| Formula | Space group | Theory | Result |
|---|---|---|---|
| C12H10CoN4O6V2 | P-1 | HSE | theoretical band gap 3.09 eV |
| S8TaVW2 | Pmm2 | r2SCAN+rVV10 | net moment 0.00 μB/atom |